Within r²SCAN, Mn segregated at the Σ5 (210)[001] symmetric tilt grain boundary in fcc Cu (solute at the most compressed Cu site of the GB, 1 atom per 0.86 nm²) (remark: this method missed its lab check) is found to have an E<sub>seg</sub> relative to a substitutional site in bulk Cu (negative if bound) of 0.03 eV.